Calculated properties

| formula | symmetry | method | calculated band gap [eV] |
|---|---|---|---|
| monoclinic FeKCsCl4 | P21, no. 4 | HSE06 | 3.63 |
| CaIrAlSi2 | I-4m2 | HSE06 | 0.00 |
| monoclinic ZrGa3Cl7 | Cm, no. 8 | HSE06 | 3.11 |
| cubic InCuLa2 | Fm-3m, no. 225 | r2SCAN | 0.00 |
| triclinic RuCuF6 | P-1, no. 2 | HSE06 | 2.52 |
| monoclinic CrKGeS3 | P21/m, no. 11 | HSE06 | 1.37 |
| HfWB2 | Amm2 | r2SCAN | 0.00 |
| monoclinic ZrHfO4 | P21, no. 4 | HSE06 | 5.71 |
| tetragonal MnTl2F5 | P4/mmm, no. 123 | HSE06 | 3.75 |
| C8H12Cl4FeN6 | P-1 | HSE06 | 1.76 |
| triclinic C15H13FO3S | P-1, no. 2 | HSE06 | 4.45 |
| monoclinic MnSrCsBr5 | C2/c, no. 15 | HSE06 | 4.99 |